Simulation summary

When a neutral missing Hf atom in cubic Zr3HfN in Pm-3m, no. 221 (40-atom host supercell, chemical potentials taken from the elemental phases) is calculated with SCAN+rVV10 (remark: doubtful: it includes the strain energy of another functional's geometry), the ΔEf is 2.34 eV.